First-principles data

rev-vdW-DF2 run on tetragonal O2PbSn (space group P4mm), atomically thin sheet, 4 monolayers (remark: doubtful) finished: E_vac − EF = 5.51 eV
rVV10 run on rhombohedral Bi2GeTe4 (space group R3m), atomically thin sheet, 1L nanosheet finished: calculated lowest direct band-gap energy E_dir = 0.572 eV [expt.: bulk Bi2GeTe4 (R-3m): band gap 0.2 eV (0 K)]